First-principles data

Q: What does rVV10 give for HfS2Cl2 (#2) (remark: doubtful)?
A: The mean electron mass is 2.77 electron masses.

Task: estimate the DFT-LDA result for cesium mercury indium chloride (CsHgInCl6) (#149).
Answer: mean electron mass 0.52 electron masses